revPBE+D3(BJ) gives the (11-20) face of Si$_{2}$CGe in R3m (7.1 Å thin film) an E$_{vac}$ − E$_{F}$ of 4.74 eV. DFT-LDA gives an iodine-on-selenium substitution (site 2 of 2) in Pt$_{3}$SnS$_{6}$Se$_{2}$ in P3m1 (1/6 substitution) (remark: doubtful: it includes the strain energy of another functional's geometry) a ΔE$_{sub}$ of 0.41 eV. GGA-PBE gives SnGeSi in Pm a calculated energy gap between occupied and unoccupied states of 0.000 eV. r²SCAN gives the (11-20) surface of MgSiN2 in P3m1 (6.2 Å film) (remark: doubtful: it includes the strain energy of another functional's geometry) a surface energy σ of 1.12 J/m^2. HSE06@PBE gives an atomically thin sheet of Sn$_{3}$HfSe$_{8}$ an IP of 6.46 eV. r²SCAN gives Mg$_{3}$CdS$_{3}$Se in R3m a D$_{calc}$ of 3.105 g/cm^3, an average nearest-neighbour interatomic distance of 2.480 Å, a lattice constant a of 8.177 Å, a unit cell dimension c of 9.989 Å and an avg. distance from Mg to its 4 NNs of 2.479 Å. PET-OMat-S (machine-learned potential) predicts that a silicon-on-antimony substitution in ordered InP$_{0.5}$Sb$_{0.5}$ in P3m1 (doped at 1 in 9, biaxially strained by +0.5% in the (0001) plane) has a ΔE$_{sub}$ of 0.66 eV. PET-OMAD-S (machine-learned potential) gives Ta3Cu in Pm-3m a volume per atom of 16.2 Å^3/atom. PBE+D3(BJ) gives a germanium-on-gallium substitution in β-GaSe (1/16 substitution) (remark: doubtful) a ΔE$_{sub}$ of 1.49 eV. RPBE predicts that the (1 0 0) face of IrRu$_{2}$ in Immm (6.8 Å thin film) has a N(E) within ~0.2 eV of E$_{F}$ of 1.405 states/eV per atom. rigid-ion Morse (force field) predicts that SnGeO4 in Pnc2 has a volume per atom of 10.6 Å^3/atom. r²SCAN gives Zn$_{6}$La$_{2}$Ge$_{3}$ in P-62m a N(E) within ~0.4 eV of E$_{F}$ of 0.151 states/eV per atom. GGA-PBEsol gives the (11-20) face of ZnSiN$_{2}$ in P3m1 (6.1 Å thin film) an IP of 5.44 eV. GGA-PBEsol predicts that a neutral W vacancy in a sheet of MoWS4 (36-atom cell) has an IP of 5.61 eV. GGA-PBEsol predicts that the (0 0 1) face of Na$_{3}$PS$_{4}$ in I-43m (13.8 Å thin film) has a surface energy σ of 0.31 J/m^2. GGA-PBEsol predicts that the (11-20) face of RbO$_{3}$Br in R3m (12.3 Å thin film) has a surface energy σ of 0.17 J/m^2. MACE-MPA-0 (machine-learned potential) predicts that Cu$_{2}$SrB$_{2}$O$_{6}$ in I4/mcm (remark: not the ground state) has an E$_{f}$ of -2.05 eV per atom. HSE06@PBE gives ordered Ge$_{0.5}$Si$_{0.5}$O$_{2}$ in Pmn2$_{1}$ a calculated band gap of 4.86 eV. GGA-PBEsol gives the (100) surface of K2HgO2 in I4/mmm (5.8 Å film) an electron affinity (EA) of 2.52 eV. HSE06@PBE gives an atomically thin sheet of ordered InSe$_{0.5}$S$_{0.5}$ in R3m (4-layer) (remark: doubtful) an electron affinity (EA) of 4.94 eV. r²SCAN predicts that a nitrogen-on-oxygen substitution in In$_{2}$MnO$_{4}$ in I4$_{1}$/amd (1/16 substitution) has a total magnetic moment per cell of 1 Bohr magnetons and a maximum spin magnetic moment on a single atom of 4.077 Bohr magnetons. rev-vdW-DF2 gives an atomically thin sheet of ordered W$_{0.5}$Mo$_{0.5}$Te$_{2}$ in Pmn2$_{1}$ (1-layer-thick film) an E$_{f}$ of -0.08 eV per atom. AM05 gives a neutral Ge vacancy in Si4GeSn3 in P2 (32-atom cell, from the pure elements) (remark: doubtful: it includes the strain energy of another functional's geometry) an E$_{f}$ of 1.61 eV. GGA-PBE predicts that the (1 0 0) face of Pd$_{2}$LaSb$_{2}$ in P4/nmm (4.7 Å thin film) has a surface energy σ of 0.63 J/m^2. HSEsol predicts that an atomically thin sheet of BP in P6$_{3}$/mmc (1-layer-thick film) has an electron affinity (EA) of 4.10 eV. DFT-LDA predicts that the (0 0 1) face of BeLiAs in P4/nmm (18.2 Å thin film) has an electron affinity (EA) of 2.34 eV. rev-vdW-DF2 gives neutral V_W in NbWTe4 in P-6m2, no. 187 (supercell of 24 atoms) an average outward displacement of the defect's nearest neighbors of -0.071 Å and a maximum host-atom displacement of 0.154 Å. PET-OMat-S (machine-learned potential) gives BaNa$_{4}$S$_{2}$I$_{2}$ in P4/mmm an E$_{f}$ of -1.33 eV per atom. GLLB-SC gives NaCl-type NaH a calculated direct band gap of 8.614 eV. PW91 gives the (100) surface of anatase HfO2 in I41/amd (8.0 Å film) (remark: doubtful: it includes the strain energy of another functional's geometry) a surface energy σ of 1.01 J/m^2. GGA-PBEsol gives Zr substituting for Hf (site 4 of 5) in Hf5NbCN5 in P3m1 (1 in 15) a N(E) within ~0.4 eV of E$_{F}$ of 0.293 states/eV per atom. DFT-LDA gives a neutral N vacancy (next to 1 Ge, 2 Si and 1 Zr) in ZrSnGeSi3N8 in R3m (28-atom cell) (remark: doubtful: the moment doesn't fit the electron count, so bands are partly filled on this k-mesh) a total magnetic moment per cell of 0.784 Bohr magnetons and a maximum spin magnetic moment on a single atom of 0.156 Bohr magnetons.